DFT results

[DFT (r2SCAN)] Hf₂CN in R-3m, +3% (11-20) biaxial strain: DOS near EF (about ±0.2 eV) = 0.227 states/eV per atom, avg. Fermi velocity vF = 8.994 10⁵ m/s, mean in-plane stress σ∥ (positive = tensile) = 16.09 GPa
[WC] MnFe in P4/mmm, +0.8% [001] uniaxial strain (remark: doubtful): DOS near EF (about ±0.2 eV) = 1.456 states/eV per atom, avg. Fermi velocity vF = 3.306 10⁵ m/s